Compound & Space group & System & Method & Remark & Result \\
\hline
alpha-oxygen & - & under 1.5 GPa pressure & MN15-L & - & theoretical bandgap energy 2.2 eV \\
K$_2$GeH$_6$ & P-3m1 & - & r2SCAN meta-GGA & - & CBM effective mass 0.41 m₀ \\
InGa2Al & P4/mmm & - & WC & doubtful & ⟨v$_F$⟩ 11.35 10⁵ m/s \\
aluminum diboride & P6/mmm & - & DFT (PBEsol) & - & V/N 8 A^3/atom \\